Zr on Ga's site in InGaN2 (Pmc21) was studied in a hydrogen-like model (on r2SCAN's band mass) (remark: a hydrogen-like estimate), where its HSE06 depth of the defect's deepest level from the nearer band edge equals 0.01 eV and its zirconium donor binding energy below the conduction band edge with the HSE06 hybrid functional equals 0.01 eV.